Computed values

## a free-standing (111) film of 10 cation layers cut from monoclinic (P21/c) HfO2, bare
r2SCAN+rVV10 results
remark: not checked against measurements
effective coordination number in cation layer 1 (counted from the surface, mean of both faces): 5.6
effective coordination number in cation layer 2 (counted from the surface, mean of both faces): 6.7
effective coordination number in cation layer 3 (counted from the surface, mean of both faces): 6.75
effective coordination number in cation layer 4 (counted from the surface, mean of both faces): 6.8
effective coordination number in cation layer 5 (counted from the surface, mean of both faces): 6.8

## free-standing (111) slab of nonpolar orthorhombic (Pbcn) ZrO₂ with 4 cation layers, indexed on a 5.0 × 5.6 × 5.2 Å cell, bare
r2SCAN+rVV10 results
remark: not checked against measurements; the Pbcn crystal isn't quite a minimum; it may have no barrier to the lower form; only metastable
effective coordination number in cation layer 1 (counted from the surface, mean of both faces): 4.9
effective coordination number in cation layer 2 (counted from the surface, mean of both faces): 5.8

## free-standing (010) slab of monoclinic (P21/c) Hf₀.₅Zr₀.₅O₂ with 12 cation layers, Hf and Zr in alternate planes, bare
r2SCAN+rVV10 results
remark: not checked against measurements
effective coordination number in cation layer 1 (counted from the face with the higher vacuum level): 5.2
effective coordination number in cation layer 2 (counted from the face with the higher vacuum level): 6.5
effective coordination number in cation layer 3 (counted from the face with the higher vacuum level): 6.6
effective coordination number in cation layer 4 (counted from the face with the higher vacuum level): 6.8
effective coordination number in cation layer 5 (counted from the face with the higher vacuum level): 6.7
effective coordination number in cation layer 6 (counted from the face with the higher vacuum level): 6.7